Formula & Symmetry & System & Theory & Remark & Result \\
\hline
AuCa$_2$Sb & No. 139 & - & PBEsol & - & highest phonon frequency at q = 0 for the cell used in the calculation 226.3 1/cm \\
As$_4$GeHg$_2$Si & No. 82 & - & SOGGA & - & formation energy from the elements 0.03 eV atom⁻¹ \\
FeIr$_7$ & No. 225 & at 10 GPa & HISS & not the ground state & volume 13.4 Å³/atom \\
Cl$_5$Fr$_2$MoO & No. 107 & - & PBEsol & - & lowest zone-center optical phonon frequency (negative if imaginary) 20.73 1/cm \\
CrMn$_3$Ta$_2$ & No. 166 & - & r2SCAN & doubtful & incompressibility 162 GPa \\
Ag$_3$Pd & No. 221 & - & HSE06 & without LO-TO splitting & highest optical phonon frequency at Γ 173 1/cm \\
BaRu2GeAs & I4mm & - & optB86b-vdW & - & mean density of states in a window of roughly ±0.2 eV centred on E$_F$ 0.462 states/eV per atom \\
ZrPd6In & P4/mmm & - & PET-OMat-S (machine-learned potential) & without LO-TO splitting & highest optical phonon frequency at Γ 192 1/cm \\